Computed values

crystal	case	method	remark	ΔE$_{rxn}$ (species adsorbed separately) [eV]
the reaction SiC(CH3)(CHC(CH3)(O))(O)* → acac* + Si* on Rh(100)	acac: acetylacetonate	RPBE//rev-vdW-DF2	not checked against measurements	-1.50
the reaction AlH2(dmap)* → AlH(dmap)* + H* on Al-terminated Ni2Al3(10-11)	dmap: 1-dimethylamino-2-propoxide	r2SCAN+rVV10//rev-vdW-DF2	this method puts whole depositions too far uphill	0.25